| Crystal | Symmetry | Functional | Bulk modulus K [GPa] |
|---|---|---|---|
| Co₆BSn₂ | #225 | DFT-PBEsol | 205 |